{"formula": "vaesite (nickel disulfide)", "xc": "SCAN", "density of states within about 0.4 eV of the Fermi energy [states/eV per atom]": 0.706}
{"formula": "hexagonal LaPt5", "sg": "P6/mmm", "case": "lanthanum-site barium (BaLa), 1 out of 6", "xc": "r2SCAN", "density of states within about 0.4 eV of the Fermi energy [states/eV per atom]": 0.592}
{"formula": "rhombohedral Hf2Ti3CN4", "sg": "R-3m", "case": "neutral titanium vacancy (VTi) (site 2 of 2), 40-site supercell", "xc": "r2SCAN+SOC", "density of states within about 0.4 eV of the Fermi energy [states/eV per atom]": 0.347}
{"formula": "orthorhombic ordered RuTa0.5Nb0.5O4", "sg": "Immm", "xc": "PBEsol", "density of states within about 0.4 eV of the Fermi energy [states/eV per atom]": 0.645, "enthalpy of mixing ΔH_mix from the Cmmm end members RuNbO4 and RuTaO4 [meV per atom]": -0.389}